Computed values

We ran GGA-PBEsol on C2 Cu1 Tb1 (space group #38) and found that its ρ_calc is 8.419 g/cm³, its average nearest-neighbor distance ⟨d_NN⟩ is 1.837 Å, its unit-cell edge length a is 3.496 Å, its lattice constant b is 4.498 Å, its cell parameter along the c axis is 6.183 Å and its mean distance between the copper site and the 4 closest atoms is 1.995 Å.